DFT results

K3 O8 Ta1 (I-42m)
functional: vdW-DF-cx
volume: 15.2 Å³/atom